Within r²SCAN, a (010)-oriented Sc₃SiS₂ surface (Immm) (remark: on (010), N next to Sc, H to Sc and Si) is found to have a barrier to splitting adsorbed NH3 in r2SCAN of 1.16 eV, a barrier to splitting gaseous NH3 in r2SCAN of 0.21 eV, an energy of NH3's fragments side by side in r2SCAN of -0.17 eV and a transition-state energy for splitting NH3 in r2SCAN of 0.213 eV.

The (110) surface of V5Ge2B (I4/mcm) was studied in r²SCAN (remark: on the VGe side of (110), next to V), where its barrier to splitting adsorbed NH3 in r2SCAN equals 0.56 eV, its transition-state energy for splitting NH3 in r2SCAN equals -0.87 eV and its energy of NH3's fragments side by side in r2SCAN equals -2.25 eV.

Within r²SCAN, a (101̄4)-oriented AgZn₂Al surface (R3̄m) (remark: on (10−14), N nearest to Al, H to Zn) is found to have a barrier to splitting adsorbed NH3 in r2SCAN of 1.41 eV, a barrier to splitting gaseous NH3 in r2SCAN of 0.77 eV and a transition-state energy for splitting NH3 in r2SCAN of 0.774 eV.

Within r²SCAN, a (031)-oriented Sc₃Se surface (Pnma) (remark: on (031), next to Sc) is found to have a barrier to splitting adsorbed NH3 in r2SCAN of 0.45 eV, a transition-state energy for splitting NH3 in r2SCAN of -0.704 eV and an energy of NH3's fragments side by side in r2SCAN of -3.36 eV.

Within r²SCAN, a (001)-oriented Fe₂CoAl₄ surface (C2/m) (remark: on (001), nearest to Al and Fe) is found to have a barrier to splitting adsorbed NH3 in r2SCAN of 0.74 eV, a transition-state energy for splitting NH3 in r2SCAN of -0.384 eV and an energy of NH3's fragments side by side in r2SCAN of -1.53 eV.

a (103)-oriented Tm₃AsS₂ surface (Immm) was studied in r²SCAN (remark: on (103), N next to Tm, H to As and Tm), where its barrier to splitting adsorbed NH3 in r2SCAN equals 1.51 eV, its barrier to splitting gaseous NH3 in r2SCAN equals 0.59 eV and its transition-state energy for splitting NH3 in r2SCAN equals 0.587 eV.

a (011)-oriented TiAsTe surface (Immm) was studied in r²SCAN (remark: on (011), N next to Ti, H to As), where its barrier to splitting adsorbed NH3 in r2SCAN equals 2.07 eV, its barrier to splitting gaseous NH3 in r2SCAN equals 1.32 eV and its transition-state energy for splitting NH3 in r2SCAN equals 1.316 eV.

a (011̄2)-oriented Sc₅Zr₃N₈ surface (R3̄m) was studied in r²SCAN (remark: on the Sc3ZrN4 side of (01−12), nearest to N and Zr), where its barrier to splitting adsorbed NH3 in r2SCAN equals 0.59 eV, its energy of NH3's fragments side by side in r2SCAN equals -0.43 eV and its transition-state energy for splitting NH3 in r2SCAN equals -0.102 eV.